Computed values

a rearranged form of bare β-Si3N4(0001), after adsorbing 9.3 H per nm², 1.50 nm² cell by RPBE//r2SCAN+rVV10 (remark: a rebuilt layer, which a real surface needn't reach) → vacuum-level shift ΔE$_{vac}$ from the unmodified surface, with the slab-interior potential as reference -1.10 eV